- A15 Nb3Os in #223, reaction: uptake_H2: the RPA on a reaction (on r2SCAN's orbitals) −ΔE_RPA for H2 uptake 0.33 eV per molecule
- Nb5MoSb2 in P-4m2, reaction: uptake_H2: the RPA on a reaction (on r2SCAN's orbitals) −ΔE_RPA for H2 uptake 0.24 eV per molecule
- NiSc in #221: the RPA on a reaction (on r2SCAN's orbitals) −ΔE_RPA for H2 uptake 1.62 eV per molecule
- ordered ScSb0.5As0.5 in #194, reaction: uptake_H2: the RPA on a reaction (on r2SCAN's orbitals) −ΔE_RPA for H2 uptake 0.02 eV per molecule